DFT results

compound, space group, case, functional, remark, result
Sc2Ni2Sn, P4/mbm, "(100)-oriented surface, d_slab = 7.1 Å", GGA-PBE, -, surface energy 1.41 J/m²
Fe2Cu4PtNi, Amm2, -, DFT-LDA, -, density of states within about 0.4 eV of the Fermi level 0.845 states/eV per atom; spin polarisation near the Fermi level -62.16 %; largest spin moment on one atom 2.816 μB
Ni3S4 (trinickel tetrasulfide), I41/amd, "neutral S on the Ni site (4-fold site), 28 atoms per supercell", GGA-PBEsol, -, density of states within about 0.4 eV of the Fermi level 0.533 states/eV per atom
NaLiNb2O6, R3, "neutral Na on the Li site, 40 atoms per supercell", HSEsol, -, computed widest gap near the Fermi level 4.622 eV; computed gap between filled and empty levels 4.622 eV
HfNF, F-43m, "(110)-oriented surface, d_slab = 16.3 Å", r²SCAN, -, electron affinity 1.55 eV
NaMgBO3, C2/c, "Ge atom occupying a B lattice site, Ge doping level: 16.7%", PBE0@PBE, -, computed gap between filled and empty levels 2.703 eV; net spin moment of the cell 1 μB; largest spin moment on one atom 0.192 μB
Ge2Sb4SeTe7, Cm, "two-dimensional crystal, layer count 1", rVV10, -, cleavage energy 0.45 J/m²
LiAg2, P-3m1, "Ni atom occupying an Ag lattice site, 1 out of 18", vdW-DF-cx, doubtful: it includes the strain energy of another functional's geometry, substitution energy 0.93 eV